At the r2SCAN+rVV10 level, an O atom (bonded to C, and to Zr of the surface) of intact adsorbed tBuCOOH on hydroxylated (1̄11) surface of monoclinic ZrO₂ with 4.5 bridging OH groups per nm² (adsorbed at a surface density of 0.75 × 10¹⁴ per cm²) (remark: at best metastable, as a reacted form is lower) shows an O–C bond length of 1.23 Å, an O(adsorbate)-Zr(surface) bond distance of 2.27 Å and a height relative to the topmost heavy atom of the surface before adsorption of 0.7 Å.

At the r2SCAN+rVV10 level, an O atom (in C2H5OSi; bonded to C and Si) of the adsorbed product of the step O-H* + (O)2Si(OEt)2* → (O)3Si(OEt)* + EtOH (earlier: Si(OEt)4 binds at O-H and loses OEt as EtOH, then the grafted group loses OEt as EtOH to another O-H) on non-crystalline SiO₂ carrying 4.1 OH per nm² of surface (adsorbed at a surface density of 0.69 × 10¹⁴ per cm²) (remark: one small patch, and a learned potential made the glass; the surface is metastable, as it has a lower form; the product may have lower forms) shows an O–C bond length of 1.44 Å, an O–Si bond length of 1.60 Å and a height relative to the topmost heavy atom of the surface before adsorption of 1.2 Å.

At the r2SCAN+rVV10 level, an O atom (bonded to C, and to Ru of the surface; accepting an H bond from O) of intact adsorbed 2,2,6,6-tetramethyl-3,5-heptanedione (enol) on pristine ruthenium (0001) substrate (adsorbed at a surface density of 0.63 × 10¹⁴ per cm²) shows an O–C bond length of 1.39 Å, an O(adsorbate)-Ru(surface) bond distance of 2.03 Å, a H-bond distance as acceptor, measured to the H on the donor O of 1.51 Å and a height relative to the topmost heavy atom of the surface before adsorption of 2.0 Å.

At the r2SCAN+rVV10 level, an O atom (in C4H10AlO; bonded to C and Al) of the adsorbed product of the step O-H* + AlMe2(OiPr) → O-AlMe(OiPr)* + CH4 on (2×1)-reconstructed Ge(100) surface with one Ge–OH and one Ge–H per dimer, all Ge–OH on the same side of the row (adsorbed at a surface density of 0.78 × 10¹⁴ per cm²) (remark: the product may have lower forms) shows an O–C bond length of 1.41 Å, an O–Al bond length of 1.73 Å and a height relative to the topmost heavy atom of the surface before adsorption of 0.8 Å.